formula, space group, theory, "abs. cross section per particle volume (small sphere in water, 400–700 nm) [μm²/μm³]", "abs. cross section per particle volume (small sphere in water, 700–1350 nm) [μm²/μm³]"
zirconium disilicide (ZrSi2), "Fddd, orthorhombic", r2SCAN, 11, 5.3
ScPd6Cu, P4/mmm, r2SCAN, 13, 6.0
Bi1 Pd4 Pt1, "C2/m, monoclinic", r2SCAN, 16, 3.6
Nb5 O9 Sr2, "P4/mmm, tetragonal", r2SCAN, 20, 9.4
Pd2 Si1 Tb1, "Pnma, orthorhombic", r2SCAN, 17, 4.9
Be1 Fe2 W1, "Fm-3m, cubic", r2SCAN, 8.8, 4.0
Hf1 Mn1 Ru1 Ta1, "P4mm, tetragonal", r2SCAN, 7.2, 3.5
La2 Rh3 Ru1 Si4, "P-4m2, tetragonal", r2SCAN, 18, 7.0
La1 Rh1 Si2, "R-3m, rhombohedral", r2SCAN, 17, 8.6
Au3 Ge1 In2, "Cmc21, orthorhombic", r2SCAN, 8.9, 1.9
Al4 Ba2 Mg1 Zn3, "P-4m2, tetragonal", r2SCAN, 16, 7.1
Y1 Zn6 Zr5, "Immm, orthorhombic", r2SCAN, 14, 4.5
Pd1 Sn2 Sr1, "Cmcm, orthorhombic", r2SCAN, 16, 9.1
Y3Au2Al7, R-3m, r2SCAN, 12, 3.9
YRu2GeSi, I4mm, r2SCAN, 17, 8.3
Ru1 Sb2 Zr5, "I4/mcm, tetragonal", r2SCAN, 13, 6.3